Simulation summary

Calculations on the (010) facet of Ge₂Sb₂Te₅ [Cm] (9.0 Å thin film) with r²SCAN yield a surface energy of 0.19 J/m².